Sr4Se3S (space group P4/mmm), Sr vacancy, site 1b at 0 0 0.5 / r2SCAN+rVV10 with HSE06 band edges / emission width at 300 K (electron capture at charge -1): 0.39 eV
Cu2AuGa (space group Pmmn), (100) surface, ending in Cu2AuGa over Cu2AuGa / DFT (r2SCAN) / outer atoms move out from slab middle (Cu): -0.03 Å / outer atoms move out from slab middle (Au): 0.03 Å / outer atoms move out from slab middle (Ga): 0.14 Å
ordered W0.875Mo0.125Se2 (space group P-6m2), iron dopant on a tungsten site, Wyckoff site 3k, x = 0.83, y = 0.17, z = 0.5 / r2SCAN+rVV10 with HSE06 band edges / emission width at 300 K (hole capture at charge -1): 0.17 eV
LaPS4 (space group I4_1/acd), calcium dopant on a lanthanum site, under growth conditions most conducive to the defect, on the 8a site at (0, 0.25, 0.38) / r2SCAN+rVV10 with HSE06 band edges / formation energy with Fermi level at valence band top (charge +1): 0.98 eV / formation energy with Fermi level at valence band top (charge 0): 0.98 eV / formation energy with Fermi level at valence band top (charge -1): 1.79 eV
beryllium carbide (Be2C) (space group Fm-3m), silicon dopant on a carbon site, defect formation energy minimized over growth conditions / r2SCAN with HSE06 band edges / formation energy with Fermi level at valence band top (charge +2): 5.13 eV / formation energy with Fermi level at valence band top (charge +1): 4.83 eV / formation energy with Fermi level at valence band top (charge 0): 4.78 eV
CuGePS (space group R3m), (10-11) facet, outermost layer a half layer of S, subsurface Ge / DFT (r2SCAN) / work function: 4.64 eV
InGaZnO4 (space group P2/m), F on O's site next to Sn on Ga's site, an ordered alloy / hybrid DFT (HSE06) / metastable transition level above valence band (+1/0): 2.34 eV / metastable transition level below conduction band (+1/0): 0.65 eV
tricobalt boride (Co3B) (space group Pnma), (010) facet, outermost layer a half layer of Co, subsurface Co / DFT (r2SCAN) / work function: 4.48 eV
monoclinic zirconia (space group P2_1/c), tantalum-lanthanum pair (Ta_Zr–La_Zr) / hybrid DFT (HSE06) (remark: the host may rearrange around La_Zr–Ta_Zr(+2); the host may rearrange around La_Zr(+1)) / binding energy (positive if they attract) (La_Zr(+1) + Ta_Zr(+1) → La_Zr–Ta_Zr(+2)): 0.08 eV
InGeS3 (space group P-31m), (10-13) surface, ending in S over S, Ge (out of GeS), S (out of GeS), In, S and S / r2SCAN+rVV10 / outer atoms move out from slab middle (S): -0.03 Å
strontium magnesium germanide SrMgGe (space group Pnma), (001) facet, outermost layer Sr, subsurface Ge / DFT (r2SCAN) / surface energy: 0.77 J/m2
lapieite (CuNiSbS3), iron dopant on a nickel site / r2SCAN with HSE06 band edges (remark: further charges may be stable) / unpaired electrons (charge +1): 3 / unpaired electrons (charge 0): 2
m-hafnium oxide, titanium-carbon pair (Ti_Hf–C_O) / hybrid DFT (HSE06) (remark: C_O–Ti_Hf(+6) may not be converged; the host may rearrange around C_O(+6); C_O(+6) may not be converged) / binding energy (positive if they attract) (C_O(+6) + Ti_Hf(0) → C_O–Ti_Hf(+6)): 0.86 eV
samarium bismuth oxide Sm2BiO2 (space group I4/mmm) / DFT (r2SCAN) / volume: 21.5 Å³/atom
La-Ag compound La3Ag (space group P4/mmm), (001) facet, outermost layer La, subsurface Ag and, on the other side, outermost layer La, subsurface La and Ag / DFT (r2SCAN) / mean surface energy: 0.67 J/m² / mean tensile surface stress averaged over directions: 0.5 N/m
GaAl4Sb5 (space group Imm2), neutral Al vacancy, site 4d at 0 0.4 0.0, Al-rich / r2SCAN+rVV10 / formation energy: 2.95 eV
YSc2In3Se6 (space group C2/m), (10-1) surface, ending in 2 Se over Se / r2SCAN+rVV10 / outer atoms move out from slab middle (Se): -0.13 Å
CaBi2Ta2O9 (space group Cmc21), self-trapped hole / DFT (r2SCAN) / trapping energy: 0.53 eV / level above valence band: 1.34 eV / distortion energy: 0.81 eV / hopping barrier: 0.16 eV
KScGe2Br8 (space group P-1) / r2SCAN+rVV10 / formation energy: -1.22 eV/atom
Ni3Mo2O8(TeO3) (space group C2/m), (11-1) facet, outermost layer O, subsurface NiO, O and NiO2, from the bulk band edges / r2SCAN+U / ionization potential: 6.93 eV
tetragonal tungsten disilicide (space group I4/mmm), neutral tungsten vacancy, tungsten-rich environment / DFT (r2SCAN) / formation energy: 3.15 eV
Pr5Si2O8(SeO3)3F (space group P-1), silicon vacancy, on the 2i (0.12, 0.72, 0.38) site / r2SCAN with HSE06 band edges (remark: 4f levels left out) / transition level above valence band (+3/+2): 1.40 eV / transition level below conduction band (+3/+2): 4.18 eV / transition level above valence band (+2/0): 1.98 eV / transition level below conduction band (+2/0): 3.60 eV / transition level above valence band (0/-2): 2.24 eV / transition level below conduction band (0/-2): 3.34 eV
yttrium molybdenum oxide Y2Mo4O15 (space group P2_1/c), native molybdenum interstitial / r2SCAN with HSE06 band edges / unpaired electrons (charge +6): 0.00 / unpaired electrons (charge +5): 1 / unpaired electrons (charge +4): 2 / unpaired electrons (charge +3): 3 / unpaired electrons (charge +2): 2 / unpaired electrons (charge +1): 1
Ca2PdAl3 (space group P63/mmc), (0001) surface, ending in half a plane of Pd over Ca / DFT (r2SCAN) / surface energy: 1.18 J/m2